1. rhombohedral Ta₃Ir₂Be₇ (#166): DFT-PBE magnetic moment per atom 0.0 Bohr magnetons per atom